DFT results

| Crystal | Space group | Theory | Remark | Result |
|---|---|---|---|---|
| Pb1 Rb2 Sb2 | Ibam | SevenNet-0+D3(BJ) (machine-learned potential) | without LO-TO splitting | highest-frequency Γ mode without LO–TO splitting 121 1/cm |
| Co1 Fe1 Ni4 Pt4 | P4mm | r²SCAN+rVV10 | doubtful: it includes the strain energy of another functional's geometry | E_form -0.12 eV/atom |